At the DFT-r2SCAN level, hexagonal Mo9Se11 (P63/m) shows a high-frequency edge of the phonon DOS of 306 1/cm, an average phonon wavenumber of 170 1/cm, a Debye temperature from the mean phonon frequency of 326 K, a maximum phonon gap of 8 1/cm, a zero-point energy (ZPE) of 31.6 meV per atom and an isochoric specific heat capacity (298 K) of 0.270 J g⁻¹ K⁻¹. According to r2SCAN+rVV10, Hg3Te2Cl2 (I213) has a high-frequency edge of the phonon DOS of 188 1/cm, a maximum ωLO(Γ) of 186 1/cm, an average phonon wavenumber of 91 1/cm, a Debye temperature from the mean phonon frequency of 175 K, a maximum phonon gap of 26 1/cm and a zero-point energy (ZPE) of 16.9 meV per atom. At the r2SCAN+U level, cubic MgIn2VF6 (Fm-3m) shows a high-frequency edge of the phonon DOS of 483 1/cm, a maximum ωLO(Γ) of 478 1/cm, an average phonon wavenumber of 206 1/cm, a Debye temperature from the mean phonon frequency of 396 K, a maximum phonon gap of 18 1/cm and a zero-point energy (ZPE) of 38.4 meV per atom. At the DFT-r2SCAN level, hexagonal SnNb3S6 (P63/mcm) shows a high-frequency edge of the phonon DOS of 400 1/cm, an average phonon wavenumber of 243 1/cm, a Debye temperature from the mean phonon frequency of 466 K, a maximum phonon gap of 56 1/cm, a zero-point energy (ZPE) of 45.2 meV per atom and an isochoric specific heat capacity (298 K) of 0.372 J g⁻¹ K⁻¹. According to DFT-r2SCAN, orthorhombic strontium diazide (Fddd) has a high-frequency edge of the phonon DOS of 2247 1/cm, a maximum ωLO(Γ) of 2247 1/cm, an average phonon wavenumber of 567 1/cm, a Debye temperature from the mean phonon frequency of 1087 K, a maximum phonon gap of 733 1/cm and a zero-point energy (ZPE) of 105.4 meV per atom. According to r2SCAN+rVV10, monoclinic NiPt2Se6 (C2/m) (remark: may be too low, without LO-TO splitting) has a high-frequency edge of the phonon DOS of 288 1/cm. According to DFT-r2SCAN, orthorhombic In3GeO6 (Cmc21) (remark: may be too low, without LO-TO splitting) has a high-frequency edge of the phonon DOS of 700 1/cm. At the DFT-r2SCAN level, olivine Tm2ZnS4 shows a high-frequency edge of the phonon DOS of 375 1/cm, an average phonon wavenumber of 190 1/cm, a Debye temperature from the mean phonon frequency of 364 K, a maximum phonon gap of 14 1/cm, a zero-point energy (ZPE) of 35.3 meV per atom and an isochoric specific heat capacity (298 K) of 0.302 J g⁻¹ K⁻¹. At the r2SCAN+U level, TlCrP2O7 (P21/c) shows a high-frequency edge of the phonon DOS of 1274 1/cm, a maximum ωLO(Γ) of 1274 1/cm, an average phonon wavenumber of 482 1/cm, a Debye temperature from the mean phonon frequency of 925 K, a maximum phonon gap of 134 1/cm and a zero-point energy (ZPE) of 89.7 meV per atom. At the DFT-r2SCAN level, cubic C12A7:e- (I-43d) (remark: may be too low, without LO-TO splitting) shows a high-frequency edge of the phonon DOS of 922 1/cm. According to DFT-r2SCAN, rhombohedral nickel subselenide (R32) has a high-frequency edge of the phonon DOS of 282 1/cm, an average phonon wavenumber of 187 1/cm, a Debye temperature from the mean phonon frequency of 358 K, a maximum phonon gap of 0 1/cm, a zero-point energy (ZPE) of 34.7 meV per atom and an isochoric specific heat capacity (298 K) of 0.347 J g⁻¹ K⁻¹. According to DFT-r2SCAN, β-HfB2O5 has a high-frequency edge of the phonon DOS of 1317 1/cm, a maximum ωLO(Γ) of 1314 1/cm, an average phonon wavenumber of 601 1/cm, a Debye temperature from the mean phonon frequency of 1153 K, a maximum phonon gap of 6 1/cm and a zero-point energy (ZPE) of 111.7 meV per atom. According to DFT-r2SCAN, rhombohedral barium orthotellurate (R-3) has a high-frequency edge of the phonon DOS of 698 1/cm. According to r2SCAN+rVV10, orthorhombic divanadium pentoxide (Pnma) has a high-frequency edge of the phonon DOS of 1104 1/cm, a maximum ωLO(Γ) of 1104 1/cm, an average phonon wavenumber of 419 1/cm, a Debye temperature from the mean phonon frequency of 805 K, a maximum phonon gap of 95 1/cm and a zero-point energy (ZPE) of 78.0 meV per atom. At the DFT-r2SCAN level, trigonal AgScS2 (P-3m1) shows a high-frequency edge of the phonon DOS of 379 1/cm, a maximum ωLO(Γ) of 376 1/cm, an average phonon wavenumber of 180 1/cm, a Debye temperature from the mean phonon frequency of 345 K, a maximum phonon gap of 0 1/cm and a zero-point energy (ZPE) of 33.4 meV per atom. According to DFT-r2SCAN, orthorhombic Gd2WO6 (P212121) has a high-frequency edge of the phonon DOS of 838 1/cm, a maximum ωLO(Γ) of 838 1/cm, an average phonon wavenumber of 342 1/cm, a Debye temperature from the mean phonon frequency of 656 K, a maximum phonon gap of 71 1/cm and a zero-point energy (ZPE) of 63.6 meV per atom.